1. monoclinic BaSrCu2S3 [No. 5]: r²SCAN D_calc 4.69 g cm⁻³, decomposition energy (negative if stable) 42 meV per atom, cohesive energy per atom 4.40 eV/atom